Calculated properties

With PBEsol (partly with r2SCAN force constants) + T-matrix and Boltzmann transport, we obtain for Cd on Ge's site in diamond-cubic Ge (Fd-3m) (charge -2, no free-carrier scattering, 1e20 defects/cm³) (remark: the same calculation in r2SCAN missed its lab check on dopants that give free carriers; the host's gap nearly or wholly closes in this functional; sensitive to a small gap between the defect's levels) a phonon thermal conductivity kph at 300 K for a Casimir length of 20 nm of 5.62 W/m·K, a phonon thermal conductivity kph at 300 K for a Casimir length of 100 nm of 10.1 W/m·K and a phonon thermal conductivity kph at 300 K for a Casimir length of 1000 nm of 16.7 W/m·K.